Computed values

Task: estimate the HSE06 hybrid DFT result for POI₃ [No. 160].
Answer: computed lowest direct bandgap 2.53 eV